compound & symmetry & functional & remark & result \\
\hline
MoNi2Si2 & P4/mbm & PET-OMat-S (machine-learned potential) & - & average volume per atom 12.1 Å^3/atom \\
Cd3 S1 Se1 Te1 & Imm2 & Stillinger-Weber (force field) & without LO-TO splitting & highest-frequency Γ mode without LO–TO splitting 363 cm-1 \\